Zr6Ta3Ir2Rh in Cmmm, under biaxial strain of +2.25% in the (100) plane, other dimensions fixed / DFT-PBEsol (remark: without LO-TO splitting) / top zone-centre optical mode: 202 cm⁻¹
Cs2Al2As2S in C2/m / B3LYP / calculated minimum direct band gap: 2.792 eV
SrPd3Au2 in Cmmm / MACE-MPA-0 (machine-learned potential) / volume: 20.3 Å3/atom
Hf2TaAu in P4/mmm / optPBE-vdW / frequency of the lowest Γ-point optical mode (negative values denote imaginary frequencies): 83.30 cm⁻¹
ordered SrMg0.5Cd1.5InSn in C2 / DFT-r2SCAN / DOS within ~0.4 eV of EF: 0.237 states/eV per atom / shear modulus (VRH average): 26.45 GPa / VRH-averaged elastic modulus E: 66.26 GPa / ω_max(Γ) of the simulation cell: 221.8 cm⁻¹ / excess enthalpy over a mechanical mixture of I4mm SrMg2InSn and I4mm SrCd2InSn: -5.638 meV per atom / isotropic Poisson ratio (VRH): 0.252
Li6SbO5I in F-43m, on the lattice of Li6PO5I / DFT-PBEsol / ε(0): 8.9
TaNb2Si6 in C222 / DFT-PBEsol / volume: 14.4 Å3/atom
ordered In0.75Al0.25As0.5P0.5 in Cmm2 / mBEEF / volume: 25.6 Å3/atom